{"compound": "Hf4MoTa5Si6", "space_group": "P3", "method": "DFT (PBEsol)", "energy of formation [eV/atom]": -0.6}
{"compound": "Al2NP", "space_group": "P3m1, #156", "method": "PBE+D3(BJ)", "remark": "doubtful: it includes the strain energy of another functional's geometry", "energy of formation [eV/atom]": -0.7}
{"compound": "Ga3AlAs2Bi2", "space_group": "Cm", "method": "DFT (PBE)", "energy of formation [eV/atom]": -0.1}
{"compound": "TiCuCaO4", "space_group": "I4mm, #107", "method": "SevenNet-0 (machine-learned potential)", "energy of formation [eV/atom]": -2.1}
{"compound": "WNbSe2Te2", "space_group": "P3m1, #156", "method": "PET-OMat-S (machine-learned potential)", "remark": "doubtful: it includes the strain energy of another functional's geometry", "energy of formation [eV/atom]": -0.4}
{"compound": "MoP", "space_group": "P63/mmc, #194", "system": "started as wurtzite", "method": "DFT (PBEsol)", "energy of formation [eV/atom]": -0.1}
{"compound": "ZnBe5", "space_group": "P6/mmm, #191", "method": "RPBE", "energy of formation [eV/atom]": 0.1}
{"compound": "NbMoS3Se", "space_group": "P3m1", "method": "PET-OMat-S (machine-learned potential)", "remark": "doubtful: it includes the strain energy of another functional's geometry", "energy of formation [eV/atom]": -0.9}
{"compound": "In5AlPAs5", "space_group": "Pm, #6", "method": "MACE-MPA-0 (machine-learned potential)", "energy of formation [eV/atom]": -0.3}
{"compound": "AlIn5SbPAs4", "space_group": "Pm, #6", "method": "DFT (PBE)", "energy of formation [eV/atom]": -0.2}
{"compound": "Sn2CoFe", "space_group": "P21, #4", "method": "DFT-LDA", "remark": "doubtful: it includes the strain energy of another functional's geometry", "energy of formation [eV/atom]": 0.1}
{"compound": "Fe2BiAlO6", "space_group": "R3, #146", "method": "revTPSS", "remark": "doubtful: it includes the strain energy of another functional's geometry", "energy of formation [eV/atom]": -1.6}